DFT results

BEEF-vdW, on RPBE's structures run on (100)-oriented orthorhombic Cu3Ge surface, slab: large finished: adsorption energy of S by BEEF-vdW = -0.92 eV